Simulation summary

| Crystal | Symmetry | Method | Remark | Result |
|---|---|---|---|---|
| Cs₂Hg₂ZnSnSb₄ | P3m1, no. 156 | Boltzmann equation in r2SCAN | without scattering by electrons; metallic, and in good metals electrons carry most of the heat; the lattice part leaves out scattering by electrons, so may be too high | ratio of the best direction's lattice thermal conductivity to the worst's at 300 K by the Boltzmann equation in r2SCAN 3.98; lattice thermal conductivity in its worst direction at 300 K by the Boltzmann equation in r2SCAN 0.24 W/(m K); mean lattice thermal conductivity in r2SCAN at 300 K 0.73 W/(m K) |
| Zn₂TiGeN₄ | I4̄, no. 82 | r2SCAN meta-GGA | - | bulk modulus 179 GPa |
| WMoSe2S2 | Pm | r2SCAN+rVV10 | - | energy of formation -0.81 eV per atom |
| CoBO3 | R-3c | r2SCANh | - | calculated band gap 2.60 eV |
| BeMo₂O₄ | Ima2, no. 46 | r2SCAN+U | - | bulk modulus 184 GPa |
| Mn₃FeCrS₅ | P3m1, no. 156 | r2SCAN meta-GGA | - | net moment 0.00 μB per atom |
| KTlIn₂Te₄ | I422, no. 97 | r2SCAN+rVV10 | - | volume 33.1 Å³ per atom |
| CaTa2O4 | Pbcn | HSE06 hybrid DFT | - | net moment 0.00 μB per atom |